Computed values

Q: What does DFT-r2SCAN give for FeScO3 (space group R32) (remark: not the ground state; doubtful: it includes the strain energy of another functional's geometry)?
A: The formation energy is -2.68 eV per atom.

Q: What does DFT-HSE06 give for GaAgCs2F6 (space group Fm-3m)?
A: The calculated band gap is 4.73 eV.

Q: What does DFT-PBE give for Dy4Co3Ga16 (space group P4/mmm)?
A: The formation energy is -0.51 eV per atom.

Q: What does mBJ give for PbBiFeTiO$_{6}$ (space group No. 44) ((001) plane strained biaxially by +3%)?
A: The net magnetic moment is 0.50 μB per atom.

Task: estimate the PW91 result for ordered PtGe$_{0.25}$Si$_{0.75}$ (space group No. 6) ((010) plane strained biaxially by -0.5%).
Answer: density of states within about 0.2 eV of the Fermi level 0.227 states/eV per atom

Q: What does rSCAN give for Li5TaO5 (space group C2/m) (+1.6% uniaxial strain along [100], other dimensions held) (remark: doubtful)?
A: The mean electron effective mass is 0.98 electron masses.

Task: estimate the WC result for Cu$_{3}$N (space group No. 182).
Answer: calculated band gap 0.00 eV
Measurements on Cu3N (phase not stated) find an optical gap of 1.48 eV (powder, direct gap, Cu second phase present).

Q: What does DFT-PBEsol give for LiMgPdHg (space group No. 216)?
A: The formation energy is -0.47 eV per atom.

Q: What does DFT-PBEsol give for PbTi$_{2}$HfS$_{6}$ (space group No. 123) (remark: doubtful)?
A: The density of states within about 0.2 eV of the Fermi level is 0.625 states/eV per atom.

Task: estimate the PBE+D3(BJ) result for Ca$_{2}$ZnCl$_{6}$ (space group No. 12).
Answer: calculated smallest direct gap 4.392 eV

Task: estimate the PET-MAD-S 1.6 (machine-learned potential) result for ordered Zr$_{0.25}$Ti$_{1.75}$N (space group No. 38).
Answer: formation energy -1.45 eV per atom

Task: estimate the DFT-PBE result for ZrMn$_{6}$Al$_{6}$ (space group No. 71).
Answer: largest spin moment on one atom 1.700 μB

Task: estimate the DFT-PBEsol result for ordered BiGa$_{0.5}$Al$_{0.5}$O$_{3}$ (space group No. 187).
Answer: formation energy -1.77 eV per atom

Q: What does r2SCAN+D3(BJ) give for rock-salt CaTe (space group No. 225)?
A: The calculated smallest direct gap is 3.049 eV.

Q: What does vdW-DF-cx give for GeSiO4 (space group C2) (-1.2% biaxial strain in the (001) plane) (remark: doubtful)?
A: The hole mass (harmonic mean over directions) is 3.284 m_e.

Task: estimate the DFT-PBE result for Pt$_{2}$RuNiSi$_{4}$ (space group No. 6).
Answer: mean distance from the Ru site to its 10 nearest neighbours 2.650 Å

Task: estimate the DFT-PBEsol result for Mo$_{4}$GaCP$_{2}$ (space group No. 164).
Answer: density of states within about 0.2 eV of the Fermi level 0.669 states/eV per atom

Task: estimate the DFT-PBE result for GaSn (space group No. 44) ((001) plane strained biaxially by +2%).
Answer: longest distance from Ga to its first shell of neighbours 3.323 Å and strain normal to the (001) plane -1.964 %

Task: estimate the DFT-PBE result for LuAlO3 (space group R32) (remark: without LO-TO splitting).
Answer: highest zone-center phonon frequency 674 cm⁻¹

Task: estimate the DFT-PBEsol result for ordered W$_{0.5}$Mo$_{0.5}$N (space group No. 187) (25% unlike-species pairs, P-6m2 ordering).
Answer: density of states within about 0.4 eV of the Fermi level 0.562 states/eV per atom

Q: What does DFT-PBEsol give for HfSi$_{3}$C$_{2}$Ge$_{2}$ (space group No. 38)?
A: The density of states within about 0.2 eV of the Fermi level is 0.221 states/eV per atom.

Task: estimate the MACE-MPA-0 (machine-learned potential) result for AuNiZn$_{2}$ (space group No. 225).
Answer: volume 14.2 Å³ per atom

Q: What does DFT-PBEsol give for HfNb$_{3}$N$_{4}$ (space group No. 25) ((010) plane strained biaxially by -1.5%)?
A: The longest distance from N to its first shell of neighbours is 2.214 Å and the strain normal to the (010) plane is 0.850 %.

Q: What does rVV10 give for GaInNSb (space group No. 156) (under 1.5 GPa pressure)?
A: The lattice constant a is 3.289 Å, the lattice constant c is 26.23 Å, the density is 6.492 g/cm³, the mean distance to the nearest neighbour is 2.437 Å, the shortest distance from Sb to its first shell of neighbours is 2.735 Å and the longest distance from Sb to its first shell of neighbours is 3.692 Å.